{"formula": "Cd₃S₂Se", "sg": "P3m1", "xc": "PBEsol", "formation energy per atom [eV per atom]": -0.6}
{"formula": "SnGe₃Si₂N₈", "sg": "Pm", "xc": "PBE+D3", "remark": "doubtful: it includes the strain energy of another functional's geometry", "formation energy per atom [eV per atom]": -0.4}
{"formula": "lead monosulfide (PbS)", "sg": "Cmcm", "xc": "r2SCAN+rVV10", "remark": "doubtful: it includes the strain energy of another functional's geometry", "formation energy per atom [eV per atom]": -0.7, "lab value": "PbS (Fm-3m): formation enthalpy = -100.4 kJ/mol (298 K)"}
{"formula": "Ti2S2SeTe", "sg": "P3m1", "xc": "PBE", "remark": "doubtful: it includes the strain energy of another functional's geometry", "formation energy per atom [eV per atom]": -1.0}
{"formula": "SnCdO2", "sg": "Cm", "case": "Cm order with 100% unlike pairs", "xc": "revPBE+D3(BJ)", "remark": "doubtful: it includes the strain energy of another functional's geometry", "formation energy per atom [eV per atom]": -1.1}
{"formula": "Rb₂Bi₂Co₂O₇", "sg": "C2/m", "xc": "PBE+U", "formation energy per atom [eV per atom]": -1.5}
{"formula": "Ag₂SeBr₆", "sg": "Fm3̄m", "xc": "PBEsol", "formation energy per atom [eV per atom]": -0.1}
{"formula": "Ge2ZrTiO6", "sg": "I4mm", "xc": "LDA", "formation energy per atom [eV per atom]": -2.5}
{"formula": "Heusler NiRh₂Sn", "xc": "MACE-MPA-0 (machine-learned potential)", "formation energy per atom [eV per atom]": -0.3}
{"formula": "GdIr₄As₆", "sg": "C2/c", "xc": "PBE+U", "formation energy per atom [eV per atom]": -0.4}
{"formula": "Nb₃MoSi₄", "sg": "Pm", "xc": "MACE-MPA-0 (machine-learned potential)", "formation energy per atom [eV per atom]": -0.5}
{"formula": "Zn₆SeS₂Te₃", "sg": "P31m", "xc": "PBE", "formation energy per atom [eV per atom]": -0.6}